DFT results

C6H13Cl2NO [P-1, no. 2] by r2SCAN+rVV10 => energy offset between the first and second valence bands 0.01 eV
Pt2Pd4Nb [P1, no. 1] by r²SCAN => maximum ρλ over the transport axes 25.7 ×10⁻¹⁶ Ω m²